Simulation summary

According to r2SCAN+rVV10, Al(OH)F2·H2O (C2/m) has a volume per atom of 8.0 A^3/atom.